DFT results

formula, symmetry, case, lab value, functional, calculated E_gap [eV]
4H-SiC, -, +0.8% uniaxial strain along [1-100], "unstrained SiC (4H, P63mc): band gap 3.23 eV (indirect)", PBE0@PBE, 3.80
RuCoPtAl₃, P4mm, -, -, PBEsol, 0.00
Ge₂BiSbTe₅, Cm, -0.75% biaxial strain in the (001) plane, -, HSE06, 0.28
rutile SnO₂, -, -, band gap 3.5 eV (approximate), PBE0@PBE, 3.06